Calculated properties

Q: What does r2SCAN meta-GGA give for Rh$_3$Ho$_7$ (P6$_3$mc, hexagonal)?
A: The permittivity at 633 nm (ε1) is -1.7 and the permittivity at 633 nm (ε2) is 17.